HfSi2 [Cmcm], randomly placed Hf vacancies, concentration 18% on the hafnium sublattice, 5.9 per 100 sites overall by DFT (PBEsol) => typical dNN(Hf–Hf) 3.39 Å, typical separation of Hf from its nearest Si neighbour 2.64 Å, typical dNN(Si–Si) 2.46 Å
amorphous phase of HfN, from a melt-quench simulation by DFT (PBEsol) (remark: a learned potential made the glass) => typical distance from Hf to the nearest atom of the same element 2.97 Å, typical Hf-to-nearest-N distance 2.10 Å, typical distance from N to the nearest atom of the same element 2.72 Å
amorphous Al3Hf, melt-quenched by DFT (PBEsol) (remark: a learned potential made the glass) => typical distance from Hf to the nearest atom of the same element 3.16 Å, typical Hf-to-nearest-Al distance 2.79 Å, typical distance from Al to the nearest atom of the same element 2.62 Å